Crystal, Symmetry, Case, Functional, Result
AlB31N32, #44, -, HSE06+D3, mass density 2.36 g/cm³; formation energy with respect to competing phases 86 meV per atom
Sr2Si5N8, #31, -, DFT-HSE06, "Nv*K* (electrons, HSE06) 1.1; smallest principal electron effective mass (HSE06) 0.56 m0; HSE06 electron effective mass along the heaviest direction 1.56 m0; smallest HSE06 direct gap between the first and second conduction bands near the band edge 0.03 eV; assured Fermi surface complexity factor for electrons from HSE06 0.9; assured conduction-band density of states effective mass at the HSE06 level 0.66 m0"
Na3SbSe3, #198, -, G0W0 with the Bethe-Salpeter equation (from r²SCAN), lowest zero-momentum exciton energy EX (G0W0/BSE) 2.87 eV; calculated electron–hole binding energy counted in the optical gap E_opt 0.51 eV
DyTh2, P-3m1, -, r²SCAN+D4, formation energy per atom 0.03 eV per atom
VMoO2, #7, -, r²SCAN+U+rVV10, formation energy per atom -1.75 eV per atom
Ca2Ag5Zn5, #65, -, r²SCAN+rVV10, calculated band gap Eg 0.00 eV
Ca3Hf2O7, #68, -, r²SCAN+rVV10, mass density 6.11 g/cm³; formation energy with respect to competing phases 82 meV per atom; cohesive energy per atom 6.89 eV per atom
TaPd6Ag, #123, -, DFT-r2SCAN, calculated band gap Eg 0.00 eV
FeSi26C27, F-43m, -, DFT-r2SCAN, bulk modulus 223 GPa
Hg4CdSe5, I-4m2, -, r²SCAN+rVV10, elongation of the equilibrium crystal shape 1; flatness of the minimum-surface-energy crystal shape 1.32; area-weighted mean surface energy from the Wulff construction 0.32 J m-2; formation energy of a 5-nanometer particle -0.250 eV per atom; sphericity of the Wulff shape 0.91
Sc3AlO6, R-3, -, DFT-r2SCAN, atomic volume 11.0 Å³/atom
Sc5Ru, #12, NM calculation, r²SCAN+rVV10, formation energy per atom -0.20 eV per atom
LiAg14In, #38, -, DFT-r2SCAN, calculated band gap Eg 0.00 eV
Ti4O, #221, -, DFT-r2SCAN, atomic volume 14.3 Å³/atom
Sc5Co2(312), #15, NM calculation, DFT-r2SCAN, E_vac − EF 3.33 eV
CeHf7O16, #2, -, DFT-r2SCAN, bulk modulus 207 GPa